Simulation summary

We ran ωB97M-V/SMD//B3LYP-D4 with no outer waters on the aqueous conversion of [Ba(C2O4)(H2O)8] (tricapped trigonal prismatic, singlet, ligand bound by 1 carboxyl O) to [Ba(C2O4)(H2O)5] (pentagonal bipyramidal, singlet, ligand bound by 2 carboxyl O) (balanced by liquid water; ligand, in any protonation state: oxalate) (remark: not checked against measurements) and found that its standard Gibbs energy change at 25 °C is -15.1 kJ/mol.

We ran LC-ωPBE-D3(BJ)/SMD//B3LYP-D4 with no outer waters on the aqueous conversion of [Mn(C2H3O2)(OH)(H2O)4] (distorted octahedral, sextet, ligand bound by 1 carboxyl O) to [Mn(C2H3O2)(OH)(H2O)3] (octahedral, sextet, ligand bound by 2 carboxyl O) (balanced by liquid water; ligand, in any protonation state: acetate) (remark: not checked against measurements) and found that its standard Gibbs energy change at 25 °C is -18.1 kJ/mol.